Computed values

According to HISS, a 2D slab of LiH2N (C2/c, monoclinic) (layer number N = 1) has a theoretical smallest direct gap of 4.788 eV and a harmonic mean of the directional hole effective masses of 1.119 m_0.
According to r2SCAN+D3(BJ)-ATM, TiMo3Ga2C2 (P3m1, trigonal) has a density of states within about 0.2 eV of the Fermi energy of 0.421 states/eV per atom.
According to GGA-PBEsol, a neutral tungsten vacancy defect (VW) (4-fold site) in W3B2 (P4/mbm, tetragonal) (30-atom cell, W-rich growth conditions) has a formation enthalpy of 1.20 eV.
According to TM, a neutral O vacancy in CaRh3O4 (Pm-3n) (32-atom cell, from the pure elements) (remark: doubtful: it includes the strain energy of another functional's geometry) has a formation enthalpy of 3.20 eV.
At the GGA-PBEsol level, As substituting for Sb in Cs2AuSb (Cmcm) (1 in 8) shows a substitution energy E_sub of 0.06 eV.
At the r²SCAN level, a neutral Mg-on-Pd antisite in MgPdCuO4 (Imma) (28-atom cell) shows a mean outward relaxation of the nearest neighbours around the defect of 0.059 Å and a maximum host-atom displacement of 0.231 Å.
According to r²SCAN, silicon-site germanium (GeSi) (site 4 of 8) in ordered Hf0.375Ti0.625Si (Pm, monoclinic) (substitution level 1/16) has a density of states within about 0.4 eV of the Fermi energy of 0.341 states/eV per atom.
At the HSE06 level, In2GaN3 (Cc, monoclinic) shows a theoretical largest energy gap near the Fermi level of 1.332 eV and a theoretical gap between the highest occupied and lowest unoccupied levels of 1.332 eV.
At the GGA-PBEsol level, FePd2Ni5(100) surface (I4/mmm, tetragonal) (5.5 Å thick film) shows a theoretical bandgap of 0.00 eV.
At the EAM (force field) level, FePtNi5 (R3m) shows a polycrystalline shear modulus in the Voigt-Reuss-Hill approximation of 63.53 GPa, a VRH-averaged elastic modulus E of 169.2 GPa, a C11 of 277.7 GPa, a C12 of 126.9 GPa, a C13 of 101.0 GPa and a C33 of 295.0 GPa.
According to GGA-PBEsol, Pd3SeSTe4 (Cm, monoclinic) has a density of states within about 0.4 eV of the Fermi energy of 0.466 states/eV per atom.
At the r²SCAN level, a neutral lanthanum vacancy defect (VLa) in La3MoO6 (R-3, rhombohedral) (40-atom supercell, referenced to the pure elements) (remark: not the ground state) shows a formation enthalpy of 5.10 eV.
According to GAM, the (11-20) surface of La2RhPtP2 (P-6m2) (8.3 Å film) has a workfunction of 3.56 eV.
According to PET-OMat-S (machine-learned potential), Ti2Pt3Cu3 (R32, rhombohedral) has a C44 of 57.95 GPa, a ν_VRH of 0.355, a vL (polycrystal) of 4.318 km/s, a vt (polycrystal) of 2.049 km/s and a Debye temperature from elastic constants of 281.1 K.
At the GGA-PBEsol level, Ni8N(111) surface (Fm-3m, cubic) (8.2 Å thick film) shows a density of states within about 0.2 eV of the Fermi energy of 1.553 states/eV per atom, a spin polarization ratio near the Fermi energy of -42.88 % and a max. atomic spin moment ms of 0.702 Bohr magnetons.
According to LDA, a neutral platinum-on-germanium antisite (PtGe) in NbPtGe (P-6m2, hexagonal) (36-atom supercell, referenced to the pure elements) (remark: doubtful: it includes the strain energy of another functional's geometry) has a formation enthalpy of -0.74 eV.
According to r²SCAN, the (100) surface of LuCu2Si2 (I4/mmm) (3.9 Å film) has a mean NN distance of 2.442 Å, a slab thickness between the outermost nuclei of 2.263 Å and a minimum interatomic distance of 2.336 Å.
At the HISS+SOC level, ScTiIrNi(110) surface (F-43m, cubic) (6.6 Å thick film) shows a density of states within about 0.2 eV of the Fermi energy of 0.547 states/eV per atom.
According to r2SCAN+D3(BJ), Hf2PSeS (P1, triclinic) has a volume of 21.0 Å³ per atom.
At the HSE06 level, ScAuSnS2Se (Cmcm, orthorhombic) shows an E_f of -1.00 eV per atom.
At the SCAN+rVV10 level, cesium-site radium (RaCs) in cesium tetrafluoroborate (Pnma, orthorhombic) (substitution level 1/4) (remark: doubtful) shows a cell spin magnetic moment of 0.500 Bohr magnetons and a max. atomic spin moment ms of 0.061 Bohr magnetons.
According to r²SCAN, strontium-site hafnium (HfSr) in SrPdZnGa (R3m, rhombohedral) (substitution level 1/8) has a length of lattice vector a of 4.367 Å, a unit cell dimension c of 15.96 Å, a ⟨d⟩ from the doped site to its 11 NNs of 3.099 Å and a relative change in mean atomic volume of -3.538 %.
At the r²SCAN level, nitrogen-site carbon (CN) (next to 2 In, 2 Sc and 2 Y) in YSc4In3N8 (C2/m, monoclinic) (substitution level 1/16) shows a substitution energy E_sub of 3.81 eV.
According to N12, the (001) surface of KGeTe3 (P-1) (13.0 Å film) has an E_vac − E_VBM of 3.54 eV.
According to PET-OMAD-S (machine-learned potential), a neutral zinc-on-gallium antisite (ZnGa) (4-fold site) in Sr2ZnGa2 (C2/m, monoclinic) (30-atom supercell, referenced to the pure elements) has a formation enthalpy of 0.46 eV.
At the rev-vdW-DF2 level, Ca substituting for Sr in SrBi2O4 (C2/m) (1 in 4) (remark: doubtful: it includes the strain energy of another functional's geometry) shows a substitution energy E_sub of 0.08 eV.
According to LDA, aluminum-site nickel (NiAl) (next to 6 Al and 6 Zn) in Zn2Al3 (P-3m1, trigonal) (substitution level 1/21) has a density of states within about 0.4 eV of the Fermi energy of 0.400 states/eV per atom.
According to HSE06, a neutral rubidium vacancy defect (VRb) in Rb2TeN2 (C2/c, monoclinic) (30-atom supercell, referenced to the pure elements) (remark: doubtful: it includes the strain energy of another functional's geometry) has a formation enthalpy of 2.89 eV.
According to HSE06, gadolinium-site hafnium (HfGd) (site 2 of 2) in hexagonal gadolinium indate (substitution level 1/6) has a theoretical largest energy gap near the Fermi level of 2.991 eV and a theoretical gap between the highest occupied and lowest unoccupied levels of 0.000 eV.
At the LDA level, Cd3Zn3S4Se2(100) surface (C2, monoclinic) (18.1 Å thick film) shows an E_vac − E_VBM of 5.90 eV.
At the optB88-vdW level, YNi2Al3 (P6/mmm, hexagonal) shows a density of states within about 0.4 eV of the Fermi energy of 0.464 states/eV per atom.
According to HSE06+D3(BJ), a neutral Se vacancy (site 1 of 3) in TiPtSe3Te (P3m1) (24-atom cell) (remark: doubtful: the average over energy may be far from the value at the Fermi level itself, and can even change the other way) has a density of states within about 0.4 eV of the Fermi energy of 0.216 states/eV per atom.